Calculations on the gas-phase dissociative ionization e⁻ + MoCl3(NEtMe) → MoCl2(NEtMe) + Cl⁺ + 2 e⁻ with B2GP-PLYP-D3(BJ)//ωB97X-D3(BJ) (remark: not checked against measurements) yield a thermodynamic threshold energy at 0 K of 16.42 eV.
Calculations on the gas-phase dissociative ionization e⁻ + TaCl(NMe2) → Ta(NMe2)⁺ + Cl + 2 e⁻ with PBE0-D3(BJ)//ωB97X-D3(BJ) (remark: not checked against measurements; a ground state's spin is unsure) yield a thermodynamic threshold energy at 0 K of 11.41 eV.
With B2GP-PLYP-D3(BJ)//ωB97X-D3(BJ), we obtain for electron-impact ion-pair formation from gas-phase MoF5(OH) yielding MoF5⁺ and OH⁻ (remark: not checked against measurements) a thermodynamic threshold energy at 0 K of 11.17 eV.
With CCSD(T)//ωB97X-D3(BJ), we obtain for RuF2(CO)⁻ formation from gaseous RuF2(CO)2 by electron-induced dipolar dissociation with loss of CO⁺ (remark: not checked against measurements; a ground state's spin is unsure) a thermodynamic threshold energy at 0 K of 12.39 eV.